DFT results

When SrCaLu4O8 (Amm2) is calculated with SevenNet-l3i5 (machine-learned potential), the E_form is -3.42 eV per atom.
When TiCu2Al5 (I4/mmm) is calculated with vdW-DF-cx, the density of states within about 0.2 eV of the Fermi energy is 0.375 states/eV per atom.
We ran PBEsol on barium titanium selenide (#156) (applied [0001]–[11-20] shear of +4.5%) and found that its energy relative to the unstrained structure is 4.726 meV atom⁻¹ and its shear stress τ is 1.285 GPa.
When joséite-B (Bi4Te2S) is calculated with LDA, the elastic constant C44 is 37.13 GPa and the Poisson's ratio (Voigt–Reuss–Hill average) is 0.269.
We ran HSE06 on SnMgPSb (#24) and found that its electron band mass is 0.12 mₑ.
When Ag2BaSiSe2Te2 (#42) is calculated with HSE06, the atomic volume is 29.4 Å^3/atom.
We ran PET-MAD-S 1.6 (machine-learned potential) on UCsO3Br (#11) (uniaxial strain ∥ [010]: +2%) and found that its atomic volume is 24.5 Å^3/atom.
We ran WC on BaCo2H6 (barium cobalt hydride) (#191) and found that its density of states within about 0.2 eV of the Fermi energy is 0.320 states/eV per atom, its degree of spin polarisation around E_F is -53.11 % and its maximum local spin moment is 0.955 Bohr magnetons.